Relaxed structures from a DFT study of these cases:
- Ir in place of one Ta atom 0.8 Å below the Si-terminated TaSi2(10-12) surface
- Ir in place of one Ta atom 1.2 Å below the Si-terminated TaSi2(10-12) surface
- Ir in place of one Ta atom 3.3 Å below the Si-terminated TaSi2(10-12) surface
- Ir in place of one Ta atom 4.2 Å below the Si-terminated TaSi2(10-12) surface

They can include metastable forms, forms that only their symmetry keeps from distorting, and reference structures, such as a clean host or a free molecule. Many lattices were held, and may come from another functional. Learned potentials proposed many of the starting structures, and made any amorphous part.

A slab (1 Ir, 52 Si and 23 Ta atoms), relaxed in rev-vdW-DF2 with the first 24 atoms held:
76
Lattice="9.6002 0 0 0 10.607 0 0 0 23.9" pbc="T T F"
Si 1.147 6.573 5.538
Si 5.947 6.573 5.538
Si 3.547 10.157 5.5
Si 8.347 10.157 5.5
Si 2.4 2.47 5.988
Si 7.2 2.47 5.988
Si 3.654 5.536 6.361
Si 8.454 5.536 6.361
Ta 1.2 9.047 6.38
Ta 6 9.047 6.38
Ta 0 1.433 6.81
Ta 4.8 1.433 6.81
Ta 1.2 4.425 7.24
Ta 6 4.425 7.24
Si 3.654 7.937 7.259
Si 8.454 7.937 7.259
Si 2.4 0.395 7.632
Si 7.2 0.395 7.632
Si 3.547 3.315 8.12
Si 8.347 3.315 8.12
Si 1.147 6.899 8.082
Si 5.947 6.899 8.082
Si 0 9.819 8.569
Si 4.8 9.819 8.569
Si 1.256 2.26 8.931
Si 6.051 2.26 8.931
Ta 3.596 5.783 8.978
Ta 8.399 5.784 8.987
Ta 2.391 8.772 9.418
Ta 7.187 8.774 9.411
Ta 3.592 1.158 9.833
Ta 8.39 1.157 9.831
Si 1.256 4.666 9.815
Si 6.04 4.663 9.822
Si 4.79 7.758 10.215
Si 9.597 7.755 10.212
Si 1.136 0.053 10.722
Si 5.925 0.052 10.721
Si 3.547 3.644 10.685
Si 8.354 3.644 10.693
Si 2.383 6.584 11.138
Si 7.162 6.565 11.146
Ta 1.19 2.538 11.564
Ta 6.001 2.532 11.554
Si 3.639 9.638 11.57
Si 8.439 9.643 11.552
Ta 0.011 5.584 11.908
Ta 4.796 5.552 11.963
Si 3.651 1.439 12.438
Si 8.45 1.415 12.433
Ta 1.155 8.51 12.447
Ta 5.975 8.508 12.422
Si 2.372 4.511 12.78
Si 7.158 4.518 12.755
Si 8.303 7.433 13.212
Si 1.16 0.376 13.336
Si 5.949 0.361 13.331
Si 3.511 7.412 13.294
Si 4.802 3.272 13.82
Si 9.573 3.25 13.818
Ta 8.353 9.859 14.132
Si 1.246 6.424 14.213
Si 5.951 6.432 14.239
Ta 3.559 9.871 14.155
Ta 2.364 2.344 14.492
Ta 7.192 2.288 14.513
Ir 8.428 5.295 14.647
Ta 3.606 5.254 14.917
Si 1.158 9.038 15.126
Si 6.005 8.964 15.097
Si 4.88 1.213 15.372
Si 0.047 1.251 15.367
Si 8.875 7.547 15.638
Si 6.084 4.348 15.678
Si 1.156 4.412 15.67
Si 3.981 7.685 15.701

A slab (1 Ir, 52 Si and 23 Ta atoms), relaxed in rev-vdW-DF2 with the first 24 atoms held:
76
Lattice="9.6002 0 0 0 10.607 0 0 0 23.9" pbc="T T F"
Si 1.147 6.573 5.538
Si 5.947 6.573 5.538
Si 3.547 10.157 5.5
Si 8.347 10.157 5.5
Si 2.4 2.47 5.988
Si 7.2 2.47 5.988
Si 3.654 5.536 6.361
Si 8.454 5.536 6.361
Ta 1.2 9.047 6.38
Ta 6 9.047 6.38
Ta 0 1.433 6.81
Ta 4.8 1.433 6.81
Ta 1.2 4.425 7.24
Ta 6 4.425 7.24
Si 3.654 7.937 7.259
Si 8.454 7.937 7.259
Si 2.4 0.395 7.632
Si 7.2 0.395 7.632
Si 3.547 3.315 8.12
Si 8.347 3.315 8.12
Si 1.147 6.899 8.082
Si 5.947 6.899 8.082
Si 0 9.819 8.569
Si 4.8 9.819 8.569
Si 1.252 2.264 8.937
Si 6.051 2.263 8.909
Ta 3.583 5.791 8.979
Ta 8.389 5.785 8.977
Ta 2.39 8.767 9.416
Ta 7.193 8.768 9.42
Ta 3.604 1.167 9.832
Ta 8.389 1.153 9.844
Si 1.237 4.676 9.827
Si 6.032 4.675 9.815
Si 9.598 7.746 10.224
Si 4.797 7.753 10.217
Si 1.137 0.058 10.71
Si 5.945 0.052 10.718
Si 8.346 3.636 10.701
Si 3.524 3.655 10.685
Si 2.378 6.564 11.158
Si 7.188 6.567 11.156
Ta 5.96 2.549 11.478
Ta 1.174 2.547 11.577
Si 3.663 9.629 11.562
Si 8.455 9.612 11.574
Ta 0.005 5.544 11.979
Ta 4.809 5.546 11.969
Si 3.669 1.43 12.432
Ta 1.197 8.52 12.412
Ta 5.986 8.509 12.408
Si 8.494 1.398 12.455
Si 2.372 4.507 12.815
Si 7.194 4.511 12.771
Si 1.189 0.373 13.282
Si 5.967 0.351 13.302
Si 3.534 7.421 13.279
Si 8.34 7.411 13.306
Si 4.792 3.316 13.719
Si 9.57 3.224 13.859
Ta 3.603 9.896 14.15
Ir 7.064 2.335 14.217
Ta 8.421 9.886 14.168
Si 1.209 6.421 14.305
Si 6.01 6.422 14.278
Ta 2.419 2.292 14.513
Ta 3.652 5.238 14.914
Ta 8.423 5.246 14.928
Si 1.231 8.951 15.065
Si 6.047 8.956 15.056
Si 4.932 1.352 15.321
Si 0.327 0.994 15.461
Si 6.068 4.336 15.709
Si 1.203 4.356 15.733
Si 3.948 7.677 15.673
Si 8.835 7.657 15.702

A slab (1 Ir, 52 Si and 23 Ta atoms), relaxed in rev-vdW-DF2 with the first 24 atoms held:
76
Lattice="9.6002 0 0 0 10.607 0 0 0 23.9" pbc="T T F"
Si 1.147 6.573 5.538
Si 5.947 6.573 5.538
Si 3.547 10.157 5.5
Si 8.347 10.157 5.5
Si 2.4 2.47 5.988
Si 7.2 2.47 5.988
Si 3.654 5.536 6.361
Si 8.454 5.536 6.361
Ta 1.2 9.047 6.38
Ta 6 9.047 6.38
Ta 0 1.433 6.81
Ta 4.8 1.433 6.81
Ta 1.2 4.425 7.24
Ta 6 4.425 7.24
Si 3.654 7.937 7.259
Si 8.454 7.937 7.259
Si 2.4 0.395 7.632
Si 7.2 0.395 7.632
Si 3.547 3.315 8.12
Si 8.347 3.315 8.12
Si 1.147 6.899 8.082
Si 5.947 6.899 8.082
Si 0 9.819 8.569
Si 4.8 9.819 8.569
Si 1.253 2.26 8.933
Si 6.051 2.271 8.931
Ta 3.589 5.781 8.979
Ta 8.373 5.789 8.991
Ta 2.398 8.759 9.427
Ta 7.184 8.787 9.367
Ta 3.593 1.155 9.839
Ta 8.39 1.155 9.832
Si 1.234 4.665 9.831
Si 6.03 4.658 9.827
Si 4.805 7.758 10.181
Si 9.569 7.757 10.212
Si 1.132 0.058 10.72
Si 5.954 0.071 10.691
Si 3.537 3.648 10.695
Si 8.341 3.65 10.691
Si 2.384 6.559 11.154
Si 7.128 6.572 11.171
Si 3.619 9.64 11.546
Si 8.468 9.655 11.537
Ta 1.197 2.536 11.552
Ta 6.003 2.52 11.566
Ta 4.788 5.527 11.993
Ta 9.56 5.586 11.966
Ir 5.973 8.599 12.214
Si 3.67 1.417 12.439
Si 8.462 1.442 12.429
Ta 1.166 8.508 12.397
Si 2.36 4.493 12.799
Si 7.18 4.515 12.784
Si 1.181 0.343 13.347
Si 3.435 7.358 13.311
Si 8.314 7.417 13.292
Si 5.959 0.313 13.401
Si 4.796 3.275 13.796
Si 9.598 3.256 13.824
Ta 3.593 9.841 14.115
Ta 8.389 9.857 14.138
Si 1.165 6.438 14.316
Si 5.967 6.316 14.402
Ta 2.4 2.282 14.5
Ta 7.189 2.295 14.499
Si 6.036 8.773 14.789
Ta 3.592 5.234 14.928
Ta 8.383 5.238 14.911
Si 1.185 8.871 15.059
Si 0.053 1.226 15.34
Si 4.833 1.326 15.35
Si 1.168 4.35 15.7
Si 3.926 7.696 15.678
Si 8.686 7.682 15.707
Si 5.953 4.271 15.763

A slab (1 Ir, 52 Si and 23 Ta atoms), relaxed in rev-vdW-DF2 with the first 24 atoms held:
76
Lattice="9.6002 0 0 0 10.607 0 0 0 23.9" pbc="T T F"
Si 1.147 6.573 5.538
Si 5.947 6.573 5.538
Si 3.547 10.157 5.5
Si 8.347 10.157 5.5
Si 2.4 2.47 5.988
Si 7.2 2.47 5.988
Si 3.654 5.536 6.361
Si 8.454 5.536 6.361
Ta 1.2 9.047 6.38
Ta 6 9.047 6.38
Ta 0 1.433 6.81
Ta 4.8 1.433 6.81
Ta 1.2 4.425 7.24
Ta 6 4.425 7.24
Si 3.654 7.937 7.259
Si 8.454 7.937 7.259
Si 2.4 0.395 7.632
Si 7.2 0.395 7.632
Si 3.547 3.315 8.12
Si 8.347 3.315 8.12
Si 1.147 6.899 8.082
Si 5.947 6.899 8.082
Si 0 9.819 8.569
Si 4.8 9.819 8.569
Si 1.252 2.26 8.925
Si 6.083 2.263 8.915
Ta 3.59 5.788 8.978
Ta 8.387 5.78 8.981
Ta 2.389 8.78 9.408
Ta 7.183 8.782 9.407
Ta 3.586 1.166 9.831
Ta 8.408 1.172 9.817
Si 1.244 4.675 9.819
Si 6.03 4.723 9.812
Si 4.788 7.768 10.204
Si 9.586 7.762 10.202
Si 1.146 0.067 10.708
Si 5.932 0.108 10.747
Si 8.371 3.634 10.67
Si 3.526 3.677 10.67
Si 2.371 6.585 11.143
Si 7.183 6.581 11.139
Ta 1.216 2.549 11.548
Ir 5.969 2.611 11.501
Si 3.655 9.639 11.545
Si 8.441 9.646 11.542
Ta 9.579 5.542 11.962
Ta 4.803 5.603 11.954
Si 3.648 1.426 12.405
Ta 1.172 8.523 12.391
Ta 5.979 8.545 12.38
Si 8.547 1.402 12.453
Si 7.154 4.523 12.744
Si 2.395 4.533 12.766
Si 1.185 0.359 13.349
Si 3.51 7.421 13.27
Si 8.322 7.415 13.26
Si 5.993 0.267 13.498
Si 0.011 3.295 13.779
Si 4.83 3.285 13.753
Ta 3.588 9.882 14.109
Ta 8.405 9.868 14.121
Si 1.192 6.443 14.282
Si 5.999 6.441 14.278
Ta 2.429 2.336 14.451
Ta 7.214 2.308 14.484
Ta 8.403 5.247 14.888
Ta 3.62 5.257 14.89
Si 1.218 8.904 15.041
Si 6.046 8.847 15.067
Si 0.058 1.317 15.338
Si 4.83 1.357 15.333
Si 5.976 4.334 15.657
Si 1.196 4.369 15.686
Si 3.907 7.694 15.669
Si 8.714 7.671 15.66
